compound, symmetry, functional, mean electron mass [m_e]
cuspidine-type Ga2Nd4O9, -, r²SCAN, 0.50
Cl9Ge2PbRb3, No. 164, r2SCAN+rVV10, 0.34